Computed values

formula & theory & remark & log10 of the forward rate coefficient in s⁻¹ at 200 °C & log10 of the forward rate coefficient in s⁻¹ at 300 °C & log10 of the forward rate coefficient in s⁻¹ at 400 °C & log10 of the reverse rate constant in s⁻¹ at 300 °C, per site at unit coverages \\
\hline
the reaction MoO(CH2CHCH2)* → Mo(CH2CHCH2)* + O* on Mo(110) & harmonic transition-state theory on r2SCAN+rVV10//rev-vdW-DF2 & the same calculation in rev-vdW-DF2 missed its lab check on barriers & 3.7 & 5.4 & 6.6 & 6.0 \\
cyclo[C(CH$_2$CH$_3$)CCHCHCH]* + * → cyclo[C(CHCH$_3$)CCHCHCH]* + H* over Ru(10$\bar{1}$5) & harmonic transition-state theory on r2SCAN+rVV10//rev-vdW-DF2 & the same calculation in rev-vdW-DF2 missed its lab check on barriers & 8.8 & 9.5 & 10.0 & 5.5 \\